{"compound": "SnGeAs4Te8", "space_group": "C2/m", "method": "rev-vdW-DF2", "energy relative to the composition-weighted average of GeAs2Te4 and SnAs2Te4 in their R-3m forms [meV per atom]": 3.521}